First-principles data

SnBr₂ [Pnma] / r2SCAN+rVV10 / second-order elastic constant C11: 19.9 GPa / second-order elastic constant C12: 11.6 GPa / second-order elastic constant C13: 14.0 GPa / second-order elastic constant C22: 35.3 GPa / second-order elastic constant C23: 9.6 GPa / second-order elastic constant C33: 21.1 GPa
Ca₃LaMn₄O₁₂ [Pm] / r2SCAN+U / second-order elastic constant C44: 112 GPa / second-order elastic constant C55: 71.5 GPa / second-order elastic constant C66: 105 GPa / second-order elastic constant C15: 3.1 GPa / second-order elastic constant C25: -2.2 GPa / second-order elastic constant C35: 5.6 GPa
RbErP₂O₇ [P2₁/c] / r²SCAN / second-order elastic constant C11: 49.8 GPa / second-order elastic constant C12: 22.7 GPa / second-order elastic constant C13: 18.1 GPa / second-order elastic constant C22: 88.9 GPa / second-order elastic constant C23: 16.9 GPa / second-order elastic constant C33: 101 GPa
FeP₂O₇ [P2₁] / r2SCAN+U / second-order elastic constant C11: 119 GPa / second-order elastic constant C12: 51.8 GPa / second-order elastic constant C13: 35.6 GPa / second-order elastic constant C22: 94.7 GPa / second-order elastic constant C23: 47.1 GPa / second-order elastic constant C33: 69.4 GPa
AuPb₃ [I4̄2m] / r²SCAN / second-order elastic constant C11: 65.7 GPa / second-order elastic constant C12: 51.3 GPa / second-order elastic constant C13: 45.3 GPa / second-order elastic constant C33: 68.6 GPa / second-order elastic constant C44: 12.3 GPa / second-order elastic constant C66: 18.2 GPa
Ca3AuGe3 [C2/m] / r²SCAN / second-order elastic constant C44: 46.1 GPa / second-order elastic constant C55: 38.2 GPa / second-order elastic constant C66: 36.4 GPa / second-order elastic constant C15: 10.9 GPa / second-order elastic constant C25: 4.7 GPa / second-order elastic constant C35: 10.0 GPa
Y₂GaAs [Cmcm] / r²SCAN / second-order elastic constant C11: 131 GPa / second-order elastic constant C12: 45.5 GPa / second-order elastic constant C13: 51.1 GPa / second-order elastic constant C22: 137 GPa / second-order elastic constant C23: 33.6 GPa / second-order elastic constant C33: 144 GPa
CuAu₂Zn₆ [C2/m] / r²SCAN / second-order elastic constant C46: -3.9 GPa
TiVNi₆ [P6̄m2] / r²SCAN / second-order elastic constant C11: 381 GPa / second-order elastic constant C12: 158 GPa / second-order elastic constant C13: 128 GPa / second-order elastic constant C33: 416 GPa / second-order elastic constant C44: 71.0 GPa
MnF₅ [P2₁] / r2SCAN+U+rVV10 / second-order elastic constant C11: 48.8 GPa / second-order elastic constant C12: 3.3 GPa / second-order elastic constant C13: 6.2 GPa / second-order elastic constant C22: 23.1 GPa / second-order elastic constant C23: 9.6 GPa / second-order elastic constant C33: 33.7 GPa
BaCu₂Ge₃O₉·H₂O [Cmcm] / r²SCAN / second-order elastic constant C11: 227 GPa / second-order elastic constant C12: 59.8 GPa / second-order elastic constant C13: 71.9 GPa / second-order elastic constant C22: 119 GPa / second-order elastic constant C23: 56.3 GPa / second-order elastic constant C33: 184 GPa
C₈H₇O₉Tb [P1̄] / r2SCAN+rVV10 / second-order elastic constant C44: 21.2 GPa / second-order elastic constant C55: 24.8 GPa / second-order elastic constant C66: 37.6 GPa / second-order elastic constant C14: 3.5 GPa / second-order elastic constant C15: 1.9 GPa / second-order elastic constant C16: -3.0 GPa
TiNb2Mo5 [I4/mmm] / r²SCAN / second-order elastic constant C11: 387 GPa / second-order elastic constant C12: 149 GPa / second-order elastic constant C13: 149 GPa / second-order elastic constant C33: 385 GPa / second-order elastic constant C44: 53.1 GPa / second-order elastic constant C66: 55.2 GPa
YRhF₇ [P2₁/c] / r²SCAN / second-order elastic constant C46: -21.4 GPa
LaInSn2 [P4/mmm] / r²SCAN / second-order elastic constant C11: 91.5 GPa / second-order elastic constant C12: 39.2 GPa / second-order elastic constant C13: 45.8 GPa / second-order elastic constant C33: 80.2 GPa / second-order elastic constant C44: 35.1 GPa / second-order elastic constant C66: 38.3 GPa
SrBiO₂I [Cmcm] / r²SCAN / second-order elastic constant C44: 21.1 GPa / second-order elastic constant C55: 22.6 GPa / second-order elastic constant C66: 13.9 GPa
ScMgAg₄ [Cmmm] / r²SCAN / second-order elastic constant C44: 41.8 GPa / second-order elastic constant C55: 5.4 GPa / second-order elastic constant C66: 40.2 GPa
LaY2Au2 [P4/mbm] / r²SCAN (remark: elastically unstable) / second-order elastic constant C11: 69.1 GPa / second-order elastic constant C12: 90.6 GPa / second-order elastic constant C13: 55.2 GPa / second-order elastic constant C33: 83.8 GPa / second-order elastic constant C44: 23.4 GPa / second-order elastic constant C66: 20.1 GPa
LaY2ZrN4 [P2/m] / r²SCAN / second-order elastic constant C11: 331 GPa / second-order elastic constant C12: 92.7 GPa / second-order elastic constant C13: 98.7 GPa / second-order elastic constant C22: 323 GPa / second-order elastic constant C23: 106 GPa / second-order elastic constant C33: 349 GPa
MgV₄O₁₀ [P1̄] / r2SCAN+U / second-order elastic constant C11: 156 GPa / second-order elastic constant C12: 17.9 GPa / second-order elastic constant C13: 75.8 GPa / second-order elastic constant C22: 75.0 GPa / second-order elastic constant C23: 45.7 GPa / second-order elastic constant C33: 209 GPa
ordered Hf₀.₅Zr₀.₅Al₃ [I4mm] / r²SCAN / second-order elastic constant C11: 223 GPa / second-order elastic constant C12: 70.7 GPa / second-order elastic constant C13: 50.8 GPa / second-order elastic constant C33: 219 GPa / second-order elastic constant C44: 91.9 GPa / second-order elastic constant C66: 111 GPa
La4RuSn2 [C2/m] / r²SCAN / second-order elastic constant C46: -6.0 GPa
Sr₂YMg₉ [R3̄m] / r²SCAN / second-order elastic constant C11: 55.3 GPa / second-order elastic constant C12: 24.8 GPa / second-order elastic constant C13: 19.6 GPa / second-order elastic constant C33: 64.3 GPa / second-order elastic constant C44: 20.3 GPa / second-order elastic constant C14: 2.7 GPa
SrTiH₅ [Pnma] / r²SCAN / second-order elastic constant C11: 67.6 GPa / second-order elastic constant C12: 24.2 GPa / second-order elastic constant C13: 35.0 GPa / second-order elastic constant C22: 90.6 GPa / second-order elastic constant C23: 29.3 GPa / second-order elastic constant C33: 108 GPa